With r²SCAN shifted to the HSE06 gap, we obtain for Sr5ZnGa6S15 (Ama2, #40) an index of refraction along a at a wavelength of 589 nm of 2.31, a refractive index for 589 nm light polarised parallel to the b-axis of 2.30 and a real part of the refractive index for E ∥ c at 589 nm of 2.30.